Simulation summary

When rubidium chromium vanadium chloride (RbCrVCl6) [P-31c] (+1% equibiaxial strain in (0001)) is calculated with HSE, the strain normal to the (0001) plane is -0.986 %.

When tantalum niobium tungsten carbide (TaNb6WC4) [P3m1] (-0.5% equibiaxial strain in (0001)) is calculated with r²SCAN, the strain normal to the (0001) plane is 0.292 %.

We ran r²SCAN on Al2AsGa4N3P2 [R3] (+0.8% equibiaxial strain in (0001)) and found that its strain normal to the (0001) plane is -0.371 %.

When S5TaTe3W3 [P3m1] (-2.25% equibiaxial strain in (0001)) is calculated with r2SCAN+D3(BJ), the strain normal to the (0001) plane is 0.778 %.

When ordered Cd0.5Zn0.5S [P3m1] (-1% equibiaxial strain in (0001)) is calculated with GGA-PBEsol, the strain normal to the (0001) plane is 0.737 %.

We ran HSE on ordered Mg0.6Hg0.4Se0.2Te0.8 [R3m] (-2% equibiaxial strain in (0001)) and found that its strain normal to the (0001) plane is 1.600 %.

We ran GGA-PBEsol on silver indium telluride (AgInTe2) [P3m1] (-0.8% equibiaxial strain in (0001)) and found that its strain normal to the (0001) plane is 0.661 %.

We ran HSE on ordered MgS0.125Se0.875 [P3m1] (-3% equibiaxial strain in (0001)) and found that its strain normal to the (0001) plane is 2.726 %.

We ran rVV10 on Se4Te2VW2 [P3m1] (-1% equibiaxial strain in (0001)) and found that its strain normal to the (0001) plane is 0.477 %.

When STeTi [P3m1] (+3.6% equibiaxial strain in (0001)) is calculated with r2SCAN+D3(BJ), the strain normal to the (0001) plane is -2.199 %.

We ran r²SCAN on ordered Sn0.6Ge0.1Si0.3 [R3m] (+1.5% equibiaxial strain in (0001)) and found that its strain normal to the (0001) plane is -0.673 %.

We ran r²SCAN on YZrTiNi9 [R3m] (-1% biaxial strain in the (0001) plane) and found that its strain normal to the (0001) plane is 0.767 %.

We ran r²SCAN on barium platinum copper antimonide (Ba2PtCuSb2) [P-6m2] (-1.5% equibiaxial strain in (0001)) and found that its strain normal to the (0001) plane is 1.002 %.

When Au4Ga3Bi3 intermetallic [P3m1] (-1% equibiaxial strain in (0001)) is calculated with r²SCAN, the strain normal to the (0001) plane is 1.337 %.

We ran GGA-PBEsol on ε-CFe3 (-1.5% equibiaxial strain in (0001)) and found that its strain normal to the (0001) plane is 1.378 %.

When chromium niobium tungsten nitride (Cr2NbWN4) [P3m1] (+1.6% equibiaxial strain in (0001)) is calculated with r²SCAN, the strain normal to the (0001) plane is -1.319 %.

We ran rev-vdW-DF2 on vanadium telluride (VTe2) [P63mc] (+2.25% equibiaxial strain in (0001)) and found that its strain normal to the (0001) plane is -2.890 %.

We ran r²SCAN on barium gold zinc phosphide (Ba3Au2Zn2P4) [P-3m1] (-2% equibiaxial strain in (0001)) and found that its strain normal to the (0001) plane is 1.637 %.

We ran r²SCAN on Pt [R-3m] (+1% biaxial strain in the (0001) plane) and found that its strain normal to the (0001) plane is -1.221 %.

We ran HSE06+D3 on ordered In0.5Al0.5S0.25Te0.75 [P3m1] (-1% equibiaxial strain in (0001)) and found that its strain normal to the (0001) plane is 0.554 %.

We ran HSE on ordered In0.75Al0.25P0.75As0.25 [P3m1] (-2.25% equibiaxial strain in (0001)) and found that its strain normal to the (0001) plane is 1.210 %.

When molybdenum sulfide (MoS2) [P-6m2] (+1.5% equibiaxial strain in (0001)) is calculated with HSE06+D3, the strain normal to the (0001) plane is -0.530 %.

When C3GePb8 [P3m1] (+1% equibiaxial strain in (0001)) is calculated with r2SCAN+rVV10, the strain normal to the (0001) plane is -0.291 %.

When As4Te3 [R-3m] (+1.2% equibiaxial strain in (0001)) is calculated with r2SCAN+D3(BJ), the strain normal to the (0001) plane is -1.613 %.

We ran r2SCAN+D3(BJ) on S2TaTe2W [P3m1] (-3.6% equibiaxial strain in (0001)) and found that its strain normal to the (0001) plane is 1.889 %.

When hafnium indium phosphide (Hf2InP) [P63/mmc] (+1.5% equibiaxial strain in (0001)) is calculated with r²SCAN, the strain normal to the (0001) plane is -1.449 %.

We ran r²SCAN on W4Cr9 intermetallic [R-3m] (-0.8% equibiaxial strain in (0001)) and found that its strain normal to the (0001) plane is 0.644 %.

When LiYbAg2Sb2 [P-3m1] (-3% biaxial strain in the (0001) plane) is calculated with r²SCAN, the strain normal to the (0001) plane is 2.921 %.

We ran r²SCAN on Ge2SiSn3 [P3m1] (+1.5% equibiaxial strain in (0001)) and found that its strain normal to the (0001) plane is -0.759 %.

We ran r²SCAN on hafnium titanium chromium nitride (HfTi2Cr2N5) [R3m] (+1.6% equibiaxial strain in (0001)) and found that its strain normal to the (0001) plane is -1.012 %.

When NiO6SSr [P312] (+0.5% equibiaxial strain in (0001)) is calculated with HSE, the strain normal to the (0001) plane is -0.361 %.

We ran HSE on ordered In0.25Al0.75Sb0.25As0.75 [P3m1] (-2% equibiaxial strain in (0001)) and found that its strain normal to the (0001) plane is 0.950 %.